Computed values

crystal & system & theory & shortest bond from adsorbate C to surface Rh [Å] & shortest bond from adsorbate O to surface Rh [Å] & C-H bond length within the adsorbate [Å] & C-O bond length within the adsorbate [Å] & O-H bond length within the adsorbate [Å] \\
\hline
CH2OH/Rh(111) with 1.3 acac nm⁻² preadsorbed & 1.57 nm² cell, acac: acetylacetonate & rev-vdW-DF2 & 2.07 & 2.21 & 1.10 & 1.46 & 0.98 \\